CaTl3 [Pm-3m] / GGA-PBEsol / a-axis lattice constant 4.765 angstrom [experiment: a = 4.804 Å (ordered Cu3Au type)]
InAs, Hf_In defect, +1 charge state, 1 × 10²⁰ defects per cm³, excluding phonon scattering by free carriers / r2SCAN + T-matrix and Boltzmann transport (remark: this method missed its lab check on dopants that give free carriers; the defect's scattering is probably a little low; the host's gap nearly or wholly closes in this functional) / lattice thermal conductivity κ_L at 200 K 23.0 W m⁻¹ K⁻¹ / lattice thermal conductivity κ_L at 400 K 12.4 W m⁻¹ K⁻¹ / lattice thermal conductivity κ_L at 600 K 8.18 W m⁻¹ K⁻¹
TiN [Fm-3m], step running along the [011] direction on the (100) facet, (9 -1 1) vicinal model, 13.4 Å terrace width, non-reconstructed one-layer step, energetically preferred edge termination in PBEsol halfway between the chemical potential limits, 3-coordinate N as its lowest-coordinated atom, nitrogen surplus of 0.5 atoms per edge repeat referenced to crystal and terraces / LDA on rescaled PBEsol geometries (remark: such dipoles came out smaller than the few measured ones) / step dipole moment per repeat unit (positive when it reduces the work function) -0.592 D
β-Si3N4(0001) with 6.0 NH2 and 6.0 NH per nm², reaction N-H* + ZrCp(NMe2)3 → N-Zr(C5H5)(NMe2)2* + HNMe2 (first ligand exchange), 1.50 nm² cell / r2SCAN+rVV10 (remark: not checked against measurements; includes a rearrangement after desorption) / ΔE_des of the gaseous product -0.31 eV
t-phase Hf0.25Zr0.75O2 (P42/nmc) with 12.5% Y (cation-site basis) and 3.12% compensating O vacancies (O-site basis), cell and ions relaxed to zero stress, single Zr21Hf7Y4O62 SQS cell / LDA (remark: not checked against measurements) / pseudocubic lattice parameter, shortest axis 5.063 angstrom / intermediate-length cell edge in the pseudocubic setting 5.066 angstrom / longest edge of the pseudocubic cell 5.083 angstrom
amorphous InGaZnO4 (a-InGaZnO4), In atom (bonded to 4 O and 1 H; to 4 O without the defect; 2.16 Å from the defect) at an O vacancy holding one H (charge -1; as H on metal; the missing O was bonded to 2 In and 1 Ga; nearest metals In at 1.9 Å, In at 2.5 Å, Ga at 3.1 Å, Ga at 3.7 Å and Ga at 3.8 Å) / r²SCAN (remark: not checked against measurements; a learned potential made the glass; it may ionize in a larger cell; metals trap two of the electrons, and in HSE06 such forms are almost never as stable as charge +1; without the cell's charged background, about 0.2 eV higher per unit of positive charge; with the core hole its sign may differ) / In 1s BE shift (initial state only) vs. mean In BE of the defect-free film 0.20 eV / initial-state chemical shift of the In 1s XPS binding energy from the same atom's defect-free value 0.34 eV
neutral Si atom interacting with a neutral Sb atom in vacuum, lowest-lying state found, taken as positive with the positive pole at Sb / scalar-relativistic r2SCAN / dipole moment at a separation of 0.7 Å 1.60 D / dipole moment at a separation of 0.8 Å 2.07 D / dipole moment at a separation of 0.9 Å 1.55 D / dipole moment at a separation of 1 Å 1.08 D / dipole moment at a separation of 1.1 Å 0.74 D / dipole moment at a separation of 1.2 Å 0.50 D
wurtzite-structure ZnO with 33.3% of its cation sites occupied by Mg, single-domain (0001) epitaxial film, -3% biaxial strain, alloy modeled by one Zn32Mg16O48 SQS / LDA (remark: the same calculation in r2SCAN+rVV10 missed its lab check) / clamped-film piezoelectric coefficient d33,f along the film normal 3.78 pm/V
4H-SiC [P63mc], F_i-F_C complex, 4H polytype, charge +1, spin 1/2, on the quasi-cubic site of C, about C1 symmetry, nucleus: C with 4 Si at 1.88 to 1.89 Å, 6.52 Å from the atom with the most spin / PBEsol on HSE06 geometries (remark: probably depends on the cell's size) / A_iso(¹³C) 16.6 MHz / axial component b of the carbon-13 hyperfine tensor (A∥ = a + 2b) 0.77 MHz / spin density integrated over the atom's Voronoi cell 0.010 electrons
F⁻-mediated splitting of SiH(GeH3)F-GeH3 (SiGe model cluster) at its Si–Ge bond under aqueous conditions, explicit solvation by 3 further H2O, 1 mol dm⁻³ etchant, by an associative mechanism / ωB97M-V/SMD//B3LYP-D4 (remark: this method missed its lab check; no saddle was found, so a constrained structure stands in for it) / electronic energy of TS1 (Si–F bond formation) relative to the isolated reactants -29.1 kJ mol⁻¹ / electronic energy of the third transition state (formation of the Si–O bond) with respect to the isolated reactants -19.8 kJ mol⁻¹
a free-standing (101) film of 5 cation layers cut from monoclinic (P21/c) HfO2, bare / r2SCAN+rVV10 (remark: not checked against measurements) / surface energy (mean of both faces) 2.10 J/m² / energy above the bulk monoclinic (P21/c) polymorph 1068.9 meV per cation / magnitude of the vacuum potential step across the slab 0.72 eV
gas-phase GaOBr fragmenting into GaO and atomic bromine / ωB97M-V//ωB97X-D3(BJ) (remark: not checked against measurements) / bond dissociation energy D_0 2.99 eV
a-InGaZnO (In:Ga:Zn = 1:1:2), Ga atom (with a share of the trapped electrons; neighbours O at 1.86, 1.92 and 1.96 Å; nearest metal Zn at 2.57 Å; 1.54 Å from the defect) at an O vacancy (charge 0; the missing O was bonded to 1 Ga and 2 Zn; nearest metals Ga at 1.5 Å, Zn at 1.6 Å, Zn at 2.0 Å, Zn at 3.5 Å and Zn at 3.6 Å) / HSE06 on r2SCAN geometries (remark: such values missed their lab check; a learned potential made the glass) / ⁷¹Ga quadrupole coupling C_Q (eQV_zz/h) -21.7 MHz / EFG asymmetry parameter η 0.49
gaseous MnOF, name: fluorooxomanganese / ωB97M-V without VV10//ωB97X-D3(BJ) (remark: not checked against measurements; spin-contaminated) / isotropic static electronic polarizability 4.53 Å3
lone tantalum atom on a free-standing one-layer 1H-MoS2 membrane with one missing S atom in the top face / HSE06+rVV10 on r2SCAN+rVV10 geometries (remark: the same calculation in r2SCAN+rVV10 missed its lab check; a lower state that displaces an atom of the sheet isn't counted) / E_bind at the most favourable binding site, free-atom reference, positive when bound 6.46 eV / energy at the most stable site relative to an adatom on the pristine sheet -3.54 eV
oxygen vacancy near the Al2O3/Ge(001) interface, interface no. 2, lower (001) face of Ge/amorphous Al2O3, 3.4 Å from the interface into the Al2O3, site coordinated by 3 Al / TASK (remark: one site in one model; shallow levels aren't counted; a nearby site is lower; a lower state of another sort isn't counted; includes a wider rearrangement of the stack; a lower structure may be missing) / equilibrium charge state for any Fermi level position in the Ge gap 2 e
gaseous Mo(CO)4(NH3)⁻, doublet, anion of: amminetetracarbonylmolybdenum / ωB97X-D3(BJ) / highest Hirshfeld spin population among the CO ligands 0.27 / Hirshfeld spin population of the ammine ligand 0.04
polar o-phase (Pca21) ZrO2 (001) film with 6 layers of metal ions and vacuum on both sides, polar axis c, with 2 × (OH⁻ added on the positive face and H⁺ added on the negative face) per 27 Å² cell, faces named by its polarization as cut / r2SCAN+rVV10 (remark: not checked against measurements; the film left that phase as it relaxed, and what it became depends on the search; rough, as the bare film leaves this phase) / ΔE per surface charge pair added by H2O uptake, vs. the bare slab (negative if favorable) -2.400 eV
interstitial O2 in amorphous Ga-Zn-O (Ga:Zn = 1:5), at a site beside a void where it rests at charge 0 as a triplet O2 molecule, with O bonded to Zn at 2.44 Å, and O bonded to Zn at 2.40 Å, Fermi level at the conduction band minimum, against O2 gas / HISS (remark: a learned potential made the glass; not checked against measurements, and a related check on crystals missed; without dispersion; one site in one model) / defect formation energy E^f[X^q] for q = 0 1.29 eV / defect formation energy E^f[X^q] for q = -1 -0.26 eV / defect formation energy E^f[X^q] for q = -2 -1.56 eV
lone ruthenium atom on a free-standing one-layer 1H-MoSe2 membrane with one missing Se atom in the top face / HSE06+rVV10 on r2SCAN+rVV10 geometries (remark: the same calculation in r2SCAN+rVV10 missed its lab check) / E_bind at the most favourable binding site, free-atom reference, positive when bound 4.75 eV / relative energy of the permeation transition state (reference: isolated atom) -1.43 eV / energy at the most stable site relative to an adatom on the pristine sheet -2.57 eV / energy at the through-sheet saddle point with respect to an adatom on the defect-free sheet 0.75 eV
Cl atom transfer from adsorbed SiCl2F2 to the Si-terminated (112) surface of tetragonal WSi2, leaving SiClF2* / optB88-vdW//rev-vdW-DF2 (remark: the same calculation in rev-vdW-DF2 missed its lab check; the saddle is mainly another motion than the bond's breaking) / reaction barrier measured from the adsorbed reactant 0.38 eV / transition-state energy relative to the gas-phase reactant -0.04 eV
OH-terminated amorphous SiO2 (4.1 OH nm⁻²), (cyclopentadienyl)indium adsorbed on a full inhibitor layer of (dimethylamino)trimethylsilane (bound by SiMe3(NMe2) + H* → SiC3H9* + C2H7N; 2.8 per nm²), less one molecule per cell,, 1.45 nm² supercell / transition-state theory on rev-vdW-DF2//r2SCAN+rVV10 (remark: not checked against measurements; one patch of a glass that a learned potential made; the slab has a lower form; with estimated vibrations) / Arrhenius activation energy E_a,des for desorption of the intact molecule, T = 250 °C 0.43 eV / log10 k_des (k_des in s⁻¹) for desorption of the intact molecule at 150 °C 11.0 / log10 k_des (k_des in s⁻¹) for desorption of the intact molecule at 250 °C 12.0 / log10 k_des (k_des in s⁻¹) for desorption of the intact molecule at 350 °C 12.6
a-InGaZnO (In:Ga:Zn = 2:1:3), Ga atom (bonded to 4 O; 2.76 Å from the defect) at an O vacancy (charge +2; the missing O was bonded to 2 In, 1 Ga and 1 Zn; nearest metals In at 2.4 Å, In at 2.5 Å, Zn at 2.6 Å, Ga at 2.8 Å and Zn at 2.9 Å) / r²SCAN (remark: such values missed their lab check; a learned potential made the glass) / ⁷¹Ga quadrupole coupling C_Q (eQV_zz/h) 29.8 MHz / EFG asymmetry parameter η 0.42
organosilica glass (SiCOH) with Si:CH3 = 3:2 (model composition Si27C18O45H54), reaction Si-CH3 + H2S → Si-SH + CH4 of one molecule with one Si-CH3 bond, one representative 1.85 Å Si–C bond, first shell of attacked Si: 3 O + 1 C, of leaving C: 3 H + 1 Si at 108°, 112° and 113° from the bond, values at the reaction saddle point / r2SCAN+rVV10 (remark: the glass is a bond-switching model) / ν_imag (rest of the glass frozen) 377 cm^-1 / interatomic distance from the attacked Si center to the leaving-group C 2.21 angstrom / distance of the molecule's sulfur atom from the attacked silicon atom 2.63 angstrom / distance of the transferred hydrogen atom from the molecule's sulfur atom 1.91 angstrom / interatomic distance between the departing C and the migrating H 1.22 angstrom